Computed values

Q: What does LDA give for the point defect Cd_Cu in Pt₂CuS₄ (P2/m) (substituted fraction x = 1/4) (remark: doubtful: it includes the strain energy of another functional's geometry)?
A: The substitution energy E_sub is 0.26 eV.